Computed values

r2SCAN+DMFT at 600 K with a fixed double counting, paramagnetic predicts that Co4Rh5Pt [Amm2] has a DMFT bandgap Eg in the PM phase of 0.0 eV, a largest DMFT instantaneous local moment m_inst along the spin quantisation axis of 1.67 μB and a maximum persistent local moment μ_loc (one Cartesian component, paramagnetic DMFT) of 0.90 μB.
DFT-r2SCAN gives the (110) face of pyrite CoS2 an electron work function of 5.44 eV.
r2SCAN+U gives CuCo2FeO5 [C2/m] an atomic volume of 10.2 Å³/atom.
DFT-r2SCAN predicts that TiTaCr [P3m1] has a largest site-resolved magnetic moment of 2.45 μB, a saturation magnetization of 0.00 T, a magnitude of the spin polarisation of the Fermi-level density of states of 0.00 % and an energy advantage of parallel spin alignment over the best alternative arrangement of -111 meV per magnetic atom.
DFT-r2SCAN predicts that CrGe4 [P-3m1] has an atomic volume of 20.9 Å³/atom.
DFT-r2SCAN predicts that ScWGe2 [Immm] has an atomic volume of 17.3 Å³/atom.
r2SCAN+U gives NiSiO4 [P-1] a formation energy of -1.95 eV atom⁻¹.
DFT-r2SCAN gives SrLa2ZnO5 [P21/c] a calculated direct band gap of 4.09 eV.
r2SCAN+rVV10 gives BeGaSiP3 [P1] a formation energy of -0.46 eV atom⁻¹.
DFT-r2SCAN predicts that the (01-12) face of CaSiF6 [R-3] has a valence band maximum below the vacuum level of 9.50 eV.
DFT-r2SCAN predicts that Ba2RhO5 [Pnma] has a rigidity modulus of 45 GPa and a Young's modulus (Y) of 116 GPa.
DFT-r2SCAN predicts that U2FeIr3 [P6_3/mmc] has a theoretical density of 17.66 g/cc, an energy relative to the most stable decomposition products of -29 meV per atom, a cohesive energy of the solid of 6.76 eV atom⁻¹ and a density of states at the Fermi level of 0.83 per eV per atom.
DFT-r2SCAN predicts that Th2TiWN6 [R3] (treated as non-magnetic) has an atomic volume of 12.7 Å³/atom.
DFT-r2SCAN predicts that Co2Ga3 [P4] has an atomic volume of 13.8 Å³/atom.
r2SCAN+rVV10 gives Pd2S [I-43d] a theoretical density of 8.46 g/cc, an energy relative to the most stable decomposition products of 52 meV per atom, a cohesive energy of the solid of 4.28 eV atom⁻¹ and a density of states at the Fermi level of 0.32 per eV per atom.
r2SCAN+U+rVV10 gives FeSnSe2O6 [P-1] a largest site-resolved magnetic moment of 3.92 μB, a saturation magnetization of 0.00 T and an energy advantage of parallel spin alignment over the best alternative arrangement of -161 meV per magnetic atom.
DFT-r2SCAN predicts that Tb3Cr3Te4 [P4mm] (remark: 4f moments left out; the magnetic order is undecided) has a largest site-resolved magnetic moment of 4.02 μB, a saturation magnetization of 0.20 T, a magnitude of the spin polarisation of the Fermi-level density of states of 11 % and an energy advantage of parallel spin alignment over the best alternative arrangement of -243 meV per magnetic atom.
optB86b-vdW predicts that Zn2ScAlSe5 [R3m] has a formation energy of -0.96 eV atom⁻¹.
r2SCAN+rVV10 gives NbCuSiSb [Cmcm] a formation energy of -0.27 eV atom⁻¹.
r2SCAN+rVV10 gives TiGeNbTe4 [P-1] a magnetization M of 0.00 Bohr magnetons per atom.
DFT-r2SCAN predicts that Fe4ZrO8 [C2] has an atomic volume of 11.3 Å³/atom.
r2SCAN+U predicts that LaNi2NO5 [P-1] has a largest site-resolved magnetic moment of 1.65 μB, a saturation magnetization of 0.00 T, a magnitude of the spin polarisation of the Fermi-level density of states of 0.00 % and an energy advantage of parallel spin alignment over the best alternative arrangement of -63 meV per magnetic atom.
DFT-r2SCAN gives CaB2O4 [P63] a magnetization M of 0.00 Bohr magnetons per atom.
DFT-r2SCAN predicts that BaIr2O6 [P-31m] has a rigidity modulus of 33 GPa and a Young's modulus (Y) of 90 GPa.